Computed values

[r2SCAN+rVV10] Ca+Ti co-substituted rocksalt AlN (cation-site fractions: 16.7% Ca, 16.7% Ti), zero stress, one Al32Ca8Ti8N48 special quasirandom structure (SQS) (remark: not checked against measurements): lattice constant a = 4.234 Å
[DFT-LDA] Ga-doped polar orthorhombic ZrO2 (Pca2₁) with Ga on 6.25% of cation sites and charge-compensating vacancies on 1.56% of O sites, (111) film, in-plane biaxial strain +2%, a single quasi-random Zr30Ga2O63 configuration (remark: not checked against measurements): lattice constant a = 5.243 Å, lattice constant b = 5.038 Å, lattice constant c = 5.049 Å
[DFT-LDA] RP-phase Sr5Ti4O13, (001) film at -2% biaxial strain, space group Ccce, the ideal Ruddlesden-Popper cell's axes a ≤ b (remark: not checked against measurements): lattice constant a = 3.771 Å, lattice constant b = 3.771 Å, lattice constant c = 36.113 Å, volume per formula unit = 256.76 Å³, mean bond angle at the anions that join octahedra = 169.5 degrees
[DFT (PBEsol)] perovskite SrTiO3, (111) film at -2% biaxial strain, space group P-1, pseudocubic axes a ≤ b ≤ c (remark: not checked against measurements): lattice constant a = 3.848 Å, lattice constant b = 3.859 Å, lattice constant c = 3.866 Å, volume per formula unit = 57.36 Å³, mean bond angle at the anions that join octahedra = 169.6 degrees, largest deviation of a cell angle from 90° = 1.4 degrees